First-principles data

[MACE-MPA-0 (machine-learned potential)] bixbyite-type Fe2O3: shear modulus (VRH average) = 65.74 GPa, polycrystalline Young's modulus (Hill) = 174.1 GPa, elastic stiffness coefficient c11 = 267.6 GPa, elastic stiffness coefficient c12 = 113.4 GPa, elastic stiffness coefficient c44 = 59.08 GPa, Poisson's ratio ν_H in the Hill approximation = 0.324; vs experimental value: Fe2O3 (hematite, R-3c): shear modulus = 94 GPa, Young's modulus = 275 GPa, Poisson's ratio = 0.308 (polycrystal, 298 K, ultrasonic interferometry)
[PET-MAD-S 1.6 (machine-learned potential)] TaPt6Sn (space group P4/mmm): shear modulus (VRH average) = 68.04 GPa, polycrystalline Young's modulus (Hill) = 181.3 GPa, elastic stiffness coefficient c11 = 273.4 GPa, elastic stiffness coefficient c12 = 140.7 GPa, elastic stiffness coefficient c13 = 134.4 GPa, elastic stiffness coefficient c33 = 256.5 GPa
[PET-OMat-S (machine-learned potential)] Pt2Co4Fe2Mn (space group No. 156): shear modulus (VRH average) = 33.50 GPa, polycrystalline Young's modulus (Hill) = 93.94 GPa, elastic stiffness coefficient c11 = 264.3 GPa, elastic stiffness coefficient c12 = 89.38 GPa, elastic stiffness coefficient c13 = 105.1 GPa, elastic stiffness coefficient c33 = 317.1 GPa
[SevenNet-0 (machine-learned potential)] Ni3AuIn5Sn3 (space group Cm): shear modulus (VRH average) = 17.30 GPa, polycrystalline Young's modulus (Hill) = 48.21 GPa, Poisson's ratio ν_H in the Hill approximation = 0.393, longitudinal acoustic velocity (polycrystalline average) = 3.411 km s⁻¹, polycrystalline transverse sound velocity = 1.431 km s⁻¹, Debye temperature derived from elastic moduli = 173.7 K
[MACE-MPA-0 (machine-learned potential)] Co5Mo (space group No. 65): shear modulus (VRH average) = 114.3 GPa, polycrystalline Young's modulus (Hill) = 289.3 GPa, Poisson's ratio ν_H in the Hill approximation = 0.266, longitudinal acoustic velocity (polycrystalline average) = 6.145 km s⁻¹, polycrystalline transverse sound velocity = 3.469 km s⁻¹, Debye temperature derived from elastic moduli = 510.7 K
[SevenNet-l3i5 (machine-learned potential)] Al2Co8MoTi (space group No. 156): shear modulus (VRH average) = 50.72 GPa, polycrystalline Young's modulus (Hill) = 139.7 GPa, elastic stiffness coefficient c11 = 294.4 GPa, elastic stiffness coefficient c12 = 150.6 GPa, elastic stiffness coefficient c13 = 133.9 GPa, elastic stiffness coefficient c33 = 280.4 GPa
[PET-OMat-S (machine-learned potential)] NiPdCo2Ru4 (space group No. 38): shear modulus (VRH average) = 103.9 GPa, polycrystalline Young's modulus (Hill) = 270.7 GPa, Poisson's ratio ν_H in the Hill approximation = 0.302, longitudinal acoustic velocity (polycrystalline average) = 5.758 km s⁻¹, polycrystalline transverse sound velocity = 3.065 km s⁻¹, Debye temperature derived from elastic moduli = 434.8 K
[EAM (force field)] NiZr3 (space group No. 223): shear modulus (VRH average) = 26.68 GPa, polycrystalline Young's modulus (Hill) = 73.74 GPa, elastic stiffness coefficient c11 = 216.1 GPa, elastic stiffness coefficient c12 = 48.19 GPa, elastic stiffness coefficient c44 = 9.18 GPa, Poisson's ratio ν_H in the Hill approximation = 0.382
[MACE-MPA-0 (machine-learned potential)] ZnPd (space group No. 59): shear modulus (VRH average) = 22.63 GPa, polycrystalline Young's modulus (Hill) = 63.36 GPa, Poisson's ratio ν_H in the Hill approximation = 0.400, longitudinal acoustic velocity (polycrystalline average) = 3.764 km s⁻¹, polycrystalline transverse sound velocity = 1.538 km s⁻¹, Debye temperature derived from elastic moduli = 210.6 K
[PET-OMat-S (machine-learned potential)] ZrFe4Hf (space group No. 216): shear modulus (VRH average) = 64.19 GPa, polycrystalline Young's modulus (Hill) = 162.8 GPa, elastic stiffness coefficient c11 = 188.6 GPa, elastic stiffness coefficient c12 = 81.54 GPa, elastic stiffness coefficient c44 = 72.45 GPa, Poisson's ratio ν_H in the Hill approximation = 0.269
[vdW-DF-cx] Zn2PbO3 (space group No. 71): shear modulus (VRH average) = 55.67 GPa, polycrystalline Young's modulus (Hill) = 147.1 GPa, Poisson's ratio ν_H in the Hill approximation = 0.321, longitudinal acoustic velocity (polycrystalline average) = 5.002 km s⁻¹, polycrystalline transverse sound velocity = 2.569 km s⁻¹
[PET-OMat-S (machine-learned potential)] Pd4VW (space group No. 123): shear modulus (VRH average) = 76.19 GPa, polycrystalline Young's modulus (Hill) = 200.4 GPa, elastic stiffness coefficient c11 = 329.2 GPa, elastic stiffness coefficient c12 = 76.01 GPa, elastic stiffness coefficient c13 = 138.7 GPa, elastic stiffness coefficient c33 = 262.2 GPa
[MACE-MPA-0 (machine-learned potential)] PtPd4RuSi3 (space group No. 38): shear modulus (VRH average) = 58.60 GPa, polycrystalline Young's modulus (Hill) = 159.1 GPa, Poisson's ratio ν_H in the Hill approximation = 0.358, longitudinal acoustic velocity (polycrystalline average) = 5.047 km s⁻¹, polycrystalline transverse sound velocity = 2.376 km s⁻¹, Debye temperature derived from elastic moduli = 327.8 K
[MACE-MPA-0 (machine-learned potential)] NbFeBa2O6 (space group No. 123), starting from the P4/mmm structure: shear modulus (VRH average) = 77.55 GPa, polycrystalline Young's modulus (Hill) = 196.0 GPa, elastic stiffness coefficient c11 = 257.2 GPa, elastic stiffness coefficient c12 = 92.04 GPa, elastic stiffness coefficient c13 = 92.90 GPa, elastic stiffness coefficient c33 = 186.8 GPa
[PET-MAD-S 1.6 (machine-learned potential)] Zn3Hg5Se4Te4 (space group P3m1), Cm order with 50% unlike pairs: shear modulus (VRH average) = 15.89 GPa, polycrystalline Young's modulus (Hill) = 42.72 GPa, total energy with respect to the Cm configuration with 58% unlike-atom pairs = -6.172 meV atom⁻¹, Poisson's ratio ν_H in the Hill approximation = 0.345, longitudinal acoustic velocity (polycrystalline average) = 3.086 km s⁻¹, polycrystalline transverse sound velocity = 1.503 km s⁻¹
[PET-OMat-S (machine-learned potential)] AgLiNi4Zr4 (space group No. 128): shear modulus (VRH average) = 41.34 GPa, polycrystalline Young's modulus (Hill) = 110.7 GPa, highest Γ-point phonon frequency of the simulation cell = 365.4 cm^-1, energy relative to the P4/m ordering = -5.009 meV atom⁻¹, Poisson's ratio ν_H in the Hill approximation = 0.338, longitudinal acoustic velocity (polycrystalline average) = 4.879 km s⁻¹
[PBEsol] Zn2HgCdSe4 (space group No. 6): shear modulus (VRH average) = 20.39 GPa, polycrystalline Young's modulus (Hill) = 54.68 GPa, Poisson's ratio ν_H in the Hill approximation = 0.341, longitudinal acoustic velocity (polycrystalline average) = 3.678 km s⁻¹, polycrystalline transverse sound velocity = 1.808 km s⁻¹
[rVV10] ReOF4 (space group No. 15): shear modulus (VRH average) = 8.90 GPa, polycrystalline Young's modulus (Hill) = 22.80 GPa, Poisson's ratio ν_H in the Hill approximation = 0.282
[PET-OMAD-S (machine-learned potential)] BaLuCuTe3 (space group Cmcm): shear modulus (VRH average) = 17.69 GPa, polycrystalline Young's modulus (Hill) = 45.72 GPa, Poisson's ratio ν_H in the Hill approximation = 0.292, longitudinal acoustic velocity (polycrystalline average) = 2.907 km s⁻¹, polycrystalline transverse sound velocity = 1.576 km s⁻¹, Debye temperature derived from elastic moduli = 169.5 K
[PET-OMat-S (machine-learned potential)] GaFeInF6 (space group No. 5): shear modulus (VRH average) = 10.73 GPa, polycrystalline Young's modulus (Hill) = 29.15 GPa, Poisson's ratio ν_H in the Hill approximation = 0.358, longitudinal acoustic velocity (polycrystalline average) = 3.553 km s⁻¹, polycrystalline transverse sound velocity = 1.669 km s⁻¹, Debye temperature derived from elastic moduli = 217.6 K
[GFN1-xTB (tight binding)] InCu7 (space group No. 225): shear modulus (VRH average) = 19.90 GPa, polycrystalline Young's modulus (Hill) = 55.03 GPa, elastic stiffness coefficient c11 = 94.87 GPa, elastic stiffness coefficient c12 = 70.14 GPa, elastic stiffness coefficient c44 = 27.37 GPa, Poisson's ratio ν_H in the Hill approximation = 0.383
[SevenNet-l3i5 (machine-learned potential)] La2Cs2TeSe3 (space group No. 156): shear modulus (VRH average) = 12.74 GPa, polycrystalline Young's modulus (Hill) = 32.87 GPa, elastic stiffness coefficient c11 = 44.79 GPa, elastic stiffness coefficient c12 = 18.95 GPa, elastic stiffness coefficient c13 = 16.36 GPa, elastic stiffness coefficient c33 = 41.86 GPa
[GFN1-xTB (tight binding)] ZnCu7 (space group Fm-3m): shear modulus (VRH average) = 9.59 GPa, polycrystalline Young's modulus (Hill) = 27.37 GPa, elastic stiffness coefficient c11 = 70.40 GPa, elastic stiffness coefficient c12 = 58.36 GPa, elastic stiffness coefficient c44 = 13.11 GPa, Poisson's ratio ν_H in the Hill approximation = 0.427
[PET-OMAD-S (machine-learned potential)] HfLi2BaSe4 (space group No. 121): shear modulus (VRH average) = 7.10 GPa, polycrystalline Young's modulus (Hill) = 19.87 GPa, Poisson's ratio ν_H in the Hill approximation = 0.399, longitudinal acoustic velocity (polycrystalline average) = 2.884 km s⁻¹, polycrystalline transverse sound velocity = 1.181 km s⁻¹, Debye temperature derived from elastic moduli = 133.8 K